DFT results

Calculations on an O atom (bonded to 2 In, 1 Ga and 1 Zn; to 1 In, 1 Ga and 1 Zn without the defect; 3.30 Å from the defect) at interstitial H (charge -1; as a hydroxyl; nearest metals Ga at 2.2 Å, Zn at 2.4 Å, Ga at 2.4 Å, In at 2.9 Å and Ga at 3.0 Å) in amorphous form of InGaZnO₄ with HSE06 on r²SCAN geometries (remark: such values missed their lab check; a learned potential made the glass; metals trap two of the electrons, and in HSE06 such forms are almost never as stable as charge +1; includes a lasting rearrangement of the glass) yield a ¹⁷O quadrupole coupling constant (C_Q) of 2.39 MHz.